At the HSE06 on r2SCAN geometries level, interstitial Be at the core of the 90° Shockley partial dislocation with Sb core atoms in GaSb (F4̄3m, cubic) (Burgers vector 1/6⟨112⟩, line along ⟨110⟩, glide plane (111), core structure: glide set, with the double-period reconstruction, one defect per 17.3 Å of line) (remark: the same calculation in r2SCAN missed its lab check in Si; the core shifts or is rebuilt, so it depends on the defects' spacing; includes the potential of a charged line, which depends on the cell; an electronic state is unsure) shows a binding energy to the dislocation (positive if they attract, Fermi level 0.1 eV above the valence band) of 0.62 eV and a binding energy to the dislocation (positive if they attract, Fermi level 0.58 eV above the valence band) of 1.56 eV.
According to r²SCAN, interstitial Li at the core of the 30° Shockley partial dislocation with C core atoms in SiC (F4̄3m, cubic) (Burgers vector 1/6⟨112⟩, line along ⟨110⟩, glide plane (111), core structure: glide set, with its core atoms paired along the line, one defect per 12.3 Å of line) (remark: this method missed its lab check in Si) has a binding energy to the dislocation (positive if they attract, Fermi level 0.49 eV above the valence band) of 0.51 eV and a binding energy to the dislocation (positive if they attract, Fermi level 1.72 eV above the valence band) of 1.74 eV.
At the HSE06 on r2SCAN geometries level, Bi substituting for P at the In core of a 30° Shockley partial in InP (F4̄3m, cubic) (Burgers vector 1/6⟨112⟩, line along ⟨110⟩, glide plane (111), core structure: glide set, with its core atoms paired along the line, one defect per 16.7 Å of line) (remark: the same calculation in r2SCAN missed its lab check in Si) shows a binding energy to the dislocation (positive if they attract, Fermi level 0.83 eV above the valence band) of 0.44 eV and a binding energy to the dislocation (positive if they attract, Fermi level 1.33 eV above the valence band) of 0.43 eV.
According to r²SCAN, Al-site Cd at an a+c mixed threading dislocation (TMD) in AlN (P6₃mc, hexagonal) (b = (1/3)⟨11-23⟩, u = [0001], gliding on (11̄00), lowest-energy core of those found, linear defect density 1/(10.0 Å)) (remark: this method missed its lab check in Si; may not be converged with the cell's size) has a binding energy to the dislocation (positive if they attract, charge -1) of 2.27 eV and a binding energy to the dislocation (positive if they attract, charge 0) of 3.03 eV.
At the dielectric-dependent r2SCAN hybrid on r2SCAN geometries level, O on Si's site at the Lomer edge dislocation in Si (Fd-3m) (Burgers vector 1/2⟨110⟩, line along ⟨110⟩, glide plane (001), core structure: 5/7 ring, one defect per 15.4 Å of line) (remark: the same calculation in r2SCAN missed its lab check; the crystal between the cell's cores is strongly sheared) shows a binding energy to the dislocation (positive if they attract, charge 0) of 1.67 eV.
According to GGA-PBEsol, In solute substituting for Pt at the 60° dislocation with Burgers vector 1/2⟨110⟩ in Pt (Fm3̄m, cubic) (b = 1/2⟨110⟩, ξ ∥ ⟨110⟩, (111) glide plane, defect repeated periodically every 8.3 Å along the line) (remark: the same calculation in r2SCAN missed its lab check in other metals) has a binding energy to the dislocation (positive if they attract) of 0.43 eV.
According to HSE06 on r2SCAN geometries, Mn substituting for Ge at the Lomer dislocation in Ge (Fd3̄m, cubic) (Burgers vector 1/2⟨110⟩, line along ⟨110⟩, glide plane (001), core structure: 5/7 ring, one defect per 16.1 Å of line) (remark: the same calculation in r2SCAN missed its lab check in Si; an electronic state is unsure; the crystal between the cell's cores is strongly sheared) has a binding energy to the dislocation (positive if they attract, Fermi level 12% of the way up the gap, charge -2 at the core and 0 in the bulk) of 1.30 eV and a binding energy to the dislocation (positive if they attract, charge -2) of 1.61 eV.
According to r2SCAN on PBEsol geometries, O interstitial at the (1/2)⟨110⟩ dislocation of 60° character in Au (Fm3̄m, cubic) (b = 1/2⟨110⟩, ξ ∥ ⟨110⟩, (111) glide plane, defect repeated periodically every 8.7 Å along the line) (remark: this method missed its lab check in other metals) has a binding energy to the dislocation (positive if they attract) of 0.48 eV.